1. InSbSe$_3$ in P2$_1$/m: AMSET without the carriers' screening of phonons (r2SCAN's bands fitted to HSE06's, with spin-orbit coupling) n-type carrier mobility at 600 K computed with AMSET 54 cm²/(V s), peak n-type thermoelectric power factor S²σ at 600 K from AMSET 6.3 μW/(cm K²), S (AMSET, n$_e$ = 10¹⁹ cm⁻³, T = 600 K) -251 μV K⁻¹, peak n-type ZT at 600 K with an assumed lattice thermal conductivity 0.31, electron mobility μ$_e$ at 600 K along the second-highest-mobility axis (AMSET) 40 cm²/(V s), polar optical phonon scattering rate of electrons in the pure crystal at 600 K 125.4 per ps
2. Ru2SeS3 in R-3, temperature: 600, bands: hse06, carriers: electrons, doping: 19: AMSET without the carriers' screening of phonons (r2SCAN's bands fitted to HSE06's, with spin-orbit coupling) n-type carrier mobility at 600 K computed with AMSET 179 cm²/(V s), electron mobility μ$_e$ at 600 K along the second-highest-mobility axis (AMSET) 176 cm²/(V s), fraction of electron scattering due to polar phonons in the pure crystal at 600 K 99 %, polar optical phonon scattering rate of electrons in the pure crystal at 600 K 24.8 per ps, AMSET-calculated mobility at 600 K for an electron concentration of 10¹⁹ cm⁻³ 129 cm²/(V s), AMSET n-type conductivity at 600 K for n = 10¹⁹ cm⁻³ 207 S/cm
3. K2AgSb in Cmcm: AMSET without the carriers' screening of phonons (r2SCAN's bands fitted to HSE06's, with spin-orbit coupling) n-type carrier mobility at 600 K computed with AMSET 19 cm²/(V s), peak n-type thermoelectric power factor S²σ at 600 K from AMSET 4.7 μW/(cm K²), S (AMSET, n$_e$ = 10¹⁹ cm⁻³, T = 600 K) -307 μV K⁻¹, peak n-type ZT at 600 K with an assumed lattice thermal conductivity 0.22, electron mobility μ$_e$ at 600 K along the second-highest-mobility axis (AMSET) 9 cm²/(V s), polar optical phonon scattering rate of electrons in the pure crystal at 600 K 212.5 per ps
4. Zn$_2$GaO$_2$N in Cmc2$_1$: AMSET without the carriers' screening of phonons (r2SCAN's bands fitted to HSE06's, with spin-orbit coupling) n-type carrier mobility at 600 K computed with AMSET 72 cm²/(V s), peak n-type thermoelectric power factor S²σ at 600 K from AMSET 2.9 μW/(cm K²), S (AMSET, n$_e$ = 10¹⁹ cm⁻³, T = 600 K) -182 μV K⁻¹, peak n-type ZT at 600 K with an assumed lattice thermal conductivity 0.15, electron mobility μ$_e$ at 600 K along the second-highest-mobility axis (AMSET) 73 cm²/(V s), polar optical phonon scattering rate of electrons in the pure crystal at 600 K 94.6 per ps
5. Al$_2$CO in R$\bar{3}$m: AMSET without the carriers' screening of phonons (r2SCAN's bands fitted to HSE06's, with spin-orbit coupling) n-type carrier mobility at 600 K computed with AMSET 63 cm²/(V s), peak n-type thermoelectric power factor S²σ at 600 K from AMSET 2.9 μW/(cm K²), S (AMSET, n$_e$ = 10¹⁹ cm⁻³, T = 600 K) -199 μV K⁻¹, peak n-type ZT at 600 K with an assumed lattice thermal conductivity 0.16, electron mobility μ$_e$ at 600 K along the second-highest-mobility axis (AMSET) 51 cm²/(V s), polar optical phonon scattering rate of electrons in the pure crystal at 600 K 83.8 per ps
6. CsInI2 in P21/c: AMSET without the carriers' screening of phonons (r2SCAN's bands fitted to HSE06's, with spin-orbit coupling) n-type carrier mobility at 600 K computed with AMSET 2 cm²/(V s), peak n-type thermoelectric power factor S²σ at 600 K from AMSET 1.5 μW/(cm K²), S (AMSET, n$_e$ = 10¹⁹ cm⁻³, T = 600 K) -371 μV K⁻¹, peak n-type ZT at 600 K with an assumed lattice thermal conductivity 0.08, electron mobility μ$_e$ at 600 K along the second-highest-mobility axis (AMSET) 3 cm²/(V s), polar optical phonon scattering rate of electrons in the pure crystal at 600 K 794.4 per ps
7. chalcopyrite AgGaSe$_2$ in I$\bar{4}$2d: AMSET without the carriers' screening of phonons (r2SCAN's bands fitted to HSE06's, with spin-orbit coupling) n-type carrier mobility at 600 K computed with AMSET 218 cm²/(V s), S (AMSET, n$_e$ = 10¹⁹ cm⁻³, T = 600 K) -146 μV K⁻¹, electron mobility μ$_e$ at 600 K along the second-highest-mobility axis (AMSET) 205 cm²/(V s), polar optical phonon scattering rate of electrons in the pure crystal at 600 K 54.5 per ps, fraction of electron scattering due to polar phonons in the pure crystal at 600 K 94 %, n-type power factor anisotropy at 600 K (AMSET, best-axis peak over worst-axis value at the same doping) 1.0
8. CsLiZnS$_2$ in I$\bar{4}$m2: AMSET without the carriers' screening of phonons (r2SCAN's bands fitted to HSE06's, with spin-orbit coupling) n-type carrier mobility at 600 K computed with AMSET 20 cm²/(V s), peak n-type thermoelectric power factor S²σ at 600 K from AMSET 1.9 μW/(cm K²), S (AMSET, n$_e$ = 10¹⁹ cm⁻³, T = 600 K) -229 μV K⁻¹, peak n-type ZT at 600 K with an assumed lattice thermal conductivity 0.10, electron mobility μ$_e$ at 600 K along the second-highest-mobility axis (AMSET) 23 cm²/(V s), polar optical phonon scattering rate of electrons in the pure crystal at 600 K 286.7 per ps
9. ottemannite Sn$_2$S$_3$ in Pnma, temperature: 600, carriers: electrons, doping: 19: AMSET, without screening, in r2SCAN with spin-orbit coupling n-type carrier mobility at 600 K computed with AMSET 12 cm²/(V s), S (AMSET, n$_e$ = 10¹⁹ cm⁻³, T = 600 K) -466 μV K⁻¹, peak n-type thermoelectric power factor S²σ at 600 K from AMSET 15.5 μW/(cm K²)
10. Ca$_3$Al$_2$P$_4$ in C2/c: AMSET without the carriers' screening of phonons (r2SCAN's bands fitted to HSE06's, with spin-orbit coupling) n-type carrier mobility at 600 K computed with AMSET 10 cm²/(V s), peak n-type thermoelectric power factor S²σ at 600 K from AMSET 6.5 μW/(cm K²), S (AMSET, n$_e$ = 10¹⁹ cm⁻³, T = 600 K) -371 μV K⁻¹, peak n-type ZT at 600 K with an assumed lattice thermal conductivity 0.26, electron mobility μ$_e$ at 600 K along the second-highest-mobility axis (AMSET) 8 cm²/(V s), polar optical phonon scattering rate of electrons in the pure crystal at 600 K 207.1 per ps
11. ordered Mg$_{0.25}$Zn$_{0.75}$S in P$\bar{4}$3m: AMSET without the carriers' screening of phonons (r2SCAN's bands fitted to HSE06's, with spin-orbit coupling) n-type carrier mobility at 600 K computed with AMSET 66 cm²/(V s), peak n-type thermoelectric power factor S²σ at 600 K from AMSET 3.3 μW/(cm K²), S (AMSET, n$_e$ = 10¹⁹ cm⁻³, T = 600 K) -196 μV K⁻¹, peak n-type ZT at 600 K with an assumed lattice thermal conductivity 0.17, electron mobility μ$_e$ at 600 K along the second-highest-mobility axis (AMSET) 66 cm²/(V s), polar optical phonon scattering rate of electrons in the pure crystal at 600 K 107.6 per ps
12. MgZn$_2$Se$_3$ in Cc: AMSET without the carriers' screening of phonons (r2SCAN's bands fitted to HSE06's, with spin-orbit coupling) n-type carrier mobility at 600 K computed with AMSET 104 cm²/(V s), peak n-type thermoelectric power factor S²σ at 600 K from AMSET 3.8 μW/(cm K²), S (AMSET, n$_e$ = 10¹⁹ cm⁻³, T = 600 K) -172 μV K⁻¹, peak n-type ZT at 600 K with an assumed lattice thermal conductivity 0.19, electron mobility μ$_e$ at 600 K along the second-highest-mobility axis (AMSET) 100 cm²/(V s), polar optical phonon scattering rate of electrons in the pure crystal at 600 K 92.7 per ps
13. Na$_3$Sb in P6$_3$/mmc: AMSET without the carriers' screening of phonons (r2SCAN's bands fitted to HSE06's, with spin-orbit coupling) n-type carrier mobility at 600 K computed with AMSET 114 cm²/(V s), peak n-type thermoelectric power factor S²σ at 600 K from AMSET 3.2 μW/(cm K²), S (AMSET, n$_e$ = 10¹⁹ cm⁻³, T = 600 K) -147 μV K⁻¹, peak n-type ZT at 600 K with an assumed lattice thermal conductivity 0.16, electron mobility μ$_e$ at 600 K along the second-highest-mobility axis (AMSET) 108 cm²/(V s), polar optical phonon scattering rate of electrons in the pure crystal at 600 K 108.1 per ps
14. Si$_3$As$_4$ in P$\bar{4}$3m: AMSET without the carriers' screening of phonons (r2SCAN's bands fitted to HSE06's, with spin-orbit coupling) n-type carrier mobility at 600 K computed with AMSET 390 cm²/(V s), peak n-type thermoelectric power factor S²σ at 600 K from AMSET 67.1 μW/(cm K²), S (AMSET, n$_e$ = 10¹⁹ cm⁻³, T = 600 K) -358 μV K⁻¹, peak n-type ZT at 600 K with an assumed lattice thermal conductivity 1.77, electron mobility μ$_e$ at 600 K along the second-highest-mobility axis (AMSET) 390 cm²/(V s), polar optical phonon scattering rate of electrons in the pure crystal at 600 K 10.0 per ps
15. ZnHfN$_2$ in P3m1, temperature: 600, carriers: electrons, doping: 19: AMSET, without screening, in r2SCAN with spin-orbit coupling n-type carrier mobility at 600 K computed with AMSET 8 cm²/(V s), S (AMSET, n$_e$ = 10¹⁹ cm⁻³, T = 600 K) -550 μV K⁻¹, peak n-type thermoelectric power factor S²σ at 600 K from AMSET 24.5 μW/(cm K²)
16. MgHgCd$_2$S$_4$ in I$\bar{4}$2m: AMSET without the carriers' screening of phonons (r2SCAN's bands fitted to HSE06's, with spin-orbit coupling) n-type carrier mobility at 600 K computed with AMSET 51 cm²/(V s), peak n-type thermoelectric power factor S²σ at 600 K from AMSET 2.8 μW/(cm K²), S (AMSET, n$_e$ = 10¹⁹ cm⁻³, T = 600 K) -191 μV K⁻¹, peak n-type ZT at 600 K with an assumed lattice thermal conductivity 0.14, electron mobility μ$_e$ at 600 K along the second-highest-mobility axis (AMSET) 51 cm²/(V s), polar optical phonon scattering rate of electrons in the pure crystal at 600 K 150.1 per ps